formula  symmetry  functional  refractive index at 589 nm for light polarized along a  refractive index along the b axis at 589 nm  n (E ∥ c, λ = 589 nm)
Fe2 Li2 Mo3 O12  Pbcn  r²SCAN+U shifted to the HSE06 gap  2.07  2.02  2.02